1. SrMgAu2Ge2 [P-3m1]: GGA-PBEsol atomic volume 20.7 Å³ per atom
2. Ga2BAs3 [I-4m2], (100) face, 3.8-Å-thick slab: MS-PBEl VBM depth below vacuum 4.84 eV
3. Ru5RhPt2 [P3m1]: LDA near-Fermi-level density of states (DOS, window half-width ≈ 0.2 eV) 1.031 states/eV per atom
4. CdHgZn3Te5 [R3m]: Stillinger-Weber (force field) (remark: without LO-TO splitting) top zone-centre optical mode 271 cm-1
5. Ag2CuSnSe4 [I-4], (100) face, 8.8-Å-thick slab: HSE06 (remark: doubtful: it includes the strain energy of another functional's geometry) surface energy 0.42 J/m^2
6. Ga4PSb3 [Cm]: LDA near-Fermi-level density of states (DOS, window half-width ≈ 0.4 eV) 0.055 states/eV per atom
7. NbRu5 [Cmmm]: PET-OMat-S (machine-learned potential) Voigt–Reuss–Hill shear modulus 118.5 GPa, E_Hill 308.1 GPa, Hill-averaged Poisson ratio 0.300, polycrystalline longitudinal sound velocity 6.044 km/s, speed of sound (shear waves, polycrystal) 3.229 km/s, Θ_D (elastic) 439.6 K
8. Ca6Mg2O [Fm-3m]: r²SCAN near-Fermi-level density of states (DOS, window half-width ≈ 0.4 eV) 0.745 states/eV per atom
9. BaSrTlInI6 [R3]: GGA-PBEsol (remark: doubtful) electron effective mass m* 0.93 m0
10. AgPd4Sn [F-43m]: GAM formation energy -0.17 eV/atom
11. CsGaBr4 [Pnma], neutral Cs vacancy defect (v_Cs), simulation box of 24 atoms: LDA (remark: doubtful) total spin moment m_s of the cell 0.330 Bohr magnetons, maximum local spin moment 0.148 Bohr magnetons
12. Hf4ZrFe5 [P4/mmm]: MACE-MPA-0 (machine-learned potential) bulk modulus B 145 GPa
13. Ti4SiC2S [P-6m2], (11-20) face, 4.6-Å-thick slab: r²SCAN mean distance to the closest neighbouring atom 2.148 Å, vertical distance between the film's topmost and bottommost nuclei 4.069 Å, minimum interatomic distance 2.001 Å
14. Au3Ag2Sn2 [C2/m], (100) face, 9.9-Å-thick slab: HSE06 electron work function 4.30 eV
15. monoclinic LaTaO4 [P21/c], S substituting for O (site 4 of 4), 1 in 16: PBE0 calculated width of the largest electronic gap close to E_F 4.476 eV, calculated E_LUMO − E_HOMO 4.476 eV
16. MnFe7 [I4/mmm], (100) face, 5.9-Å-thick slab: HISS calculated band gap 0.00 eV